ordered Ca2Mg0.5Zn0.5 (F-43m, no. 216); r2SCAN; Ca 3d projected DOS at the Fermi level (states/eV per Ca atom) 0.72; Zn 3d projected DOS at the Fermi level (states/eV per Zn atom) 0.003
Mg2CaSr2 (P21/m, no. 11); r2SCAN; Sr 4d projected DOS at the Fermi level (states/eV per Sr atom) 0.86; Ca 3d projected DOS at the Fermi level (states/eV per Ca atom) 0.67
CoFeSi (P-3m1, no. 164); r2SCAN; Fe 3d projected DOS at the Fermi level (states/eV per Fe atom) 0.21; Co 3d projected DOS at the Fermi level (states/eV per Co atom) 0.18; Si 3p projected DOS at the Fermi level (states/eV per Si atom) 0.16
Cu2YCeSi2 (P-3m1, no. 164); r2SCAN; Ce 5d projected DOS at the Fermi level (states/eV per Ce atom) 0.68; Ce 4f projected DOS at the Fermi level (states/eV per Ce atom) 1.13; Y 4d projected DOS at the Fermi level (states/eV per Y atom) 0.32; Cu 3d projected DOS at the Fermi level (states/eV per Cu atom) 0.070; Si 3p projected DOS at the Fermi level (states/eV per Si atom) 0.14
In3FeLa3Ge2 (P-62m, no. 189); r2SCAN; La 5d projected DOS at the Fermi level (states/eV per La atom) 0.55; La 4f projected DOS at the Fermi level (states/eV per La atom) 0.049; Fe 3d projected DOS at the Fermi level (states/eV per Fe atom) 0.73; In 5s projected DOS at the Fermi level (states/eV per In atom) 0.022; In 5p projected DOS at the Fermi level (states/eV per In atom) 0.15; Ge 4s projected DOS at the Fermi level (states/eV per Ge atom) 0.013
In2Mn3O8 (P-1, no. 2); r2SCAN+U; Mn 3d projected DOS at the Fermi level (states/eV per Mn atom) 0.44; In 5s projected DOS at the Fermi level (states/eV per In atom) 0.020; In 5p projected DOS at the Fermi level (states/eV per In atom) 0.019; O 2p projected DOS at the Fermi level (states/eV per O atom) 0.15
NiAs-type lanthanum monoiodide; r2SCAN+rVV10; La 5d projected DOS at the Fermi level (states/eV per La atom) 0.27; La 4f projected DOS at the Fermi level (states/eV per La atom) 0.049; I 5p projected DOS at the Fermi level (states/eV per I atom) 0.007
NiFeCr2 (Cmm2, no. 35); r2SCAN; Cr 3d projected DOS at the Fermi level (states/eV per Cr atom) 0.52; Fe 3d projected DOS at the Fermi level (states/eV per Fe atom) 0.75; Ni 3d projected DOS at the Fermi level (states/eV per Ni atom) 0.88
RhBa6P (R-3, no. 148); r2SCAN; Ba 5d projected DOS at the Fermi level (states/eV per Ba atom) 0.47; Rh 4d projected DOS at the Fermi level (states/eV per Rh atom) 0.071; P 3p projected DOS at the Fermi level (states/eV per P atom) 0.19
Mg2La3Ca2 (Cmmm, no. 65); r2SCAN; Ca 3d projected DOS at the Fermi level (states/eV per Ca atom) 0.81; La 5d projected DOS at the Fermi level (states/eV per La atom) 1.21; La 4f projected DOS at the Fermi level (states/eV per La atom) 0.12
Zr4CS (C2/m, no. 12); r2SCAN; Zr 4d projected DOS at the Fermi level (states/eV per Zr atom) 0.52; C 2p projected DOS at the Fermi level (states/eV per C atom) 0.075; S 3p projected DOS at the Fermi level (states/eV per S atom) 0.048
Ca3Ge (Cmcm, no. 63); r2SCAN; Ca 3d projected DOS at the Fermi level (states/eV per Ca atom) 0.15; Ge 4s projected DOS at the Fermi level (states/eV per Ge atom) 0.004; Ge 4p projected DOS at the Fermi level (states/eV per Ge atom) 0.15
CdVCe2As2O2 (P-4m2, no. 115); r2SCAN; O 2p projected DOS at the Fermi level (states/eV per O atom) 0.029
Pd2Cr3 (C2/m, no. 12); r2SCAN; Cr 3d projected DOS at the Fermi level (states/eV per Cr atom) 0.57; Pd 4d projected DOS at the Fermi level (states/eV per Pd atom) 0.36
VCaOS2 (C2/m, no. 12); r2SCAN; Ca 3d projected DOS at the Fermi level (states/eV per Ca atom) 0.008; V 3d projected DOS at the Fermi level (states/eV per V atom) 0.30; O 2p projected DOS at the Fermi level (states/eV per O atom) 0.015; S 3p projected DOS at the Fermi level (states/eV per S atom) 0.16
UNi2Cs2S4 (C2/m, no. 12); r2SCAN; Ni 3d projected DOS at the Fermi level (states/eV per Ni atom) 1.06; U 6d projected DOS at the Fermi level (states/eV per U atom) 0.22; U 5f projected DOS at the Fermi level (states/eV per U atom) 0.91; S 3p projected DOS at the Fermi level (states/eV per S atom) 0.13